Computed values

Task: estimate the HSE06 result for PtGeO4 (I41md).
Answer: theoretical band gap 2.76 eV